Computed values

According to ωB97M-V/SMD//B3LYP-D4, the reaction of the HF2⁻ anion with SiH2(GeH3)–GeH3 (model compound for SiGe) that cleaves the Si–Ge linkage in water (6 additional explicit H₂O, etchant at 1 mol L⁻¹, associative reaction path) (remark: this method missed its lab check; no saddle was found, so a constrained structure stands in for it) has a ΔE(TS2, Si–Ge cleavage) relative to separated reactants of 36.2 kJ/mol and a ΔE(TS3) from separated reactants, Si–F formation with H transfer of 50.4 kJ/mol.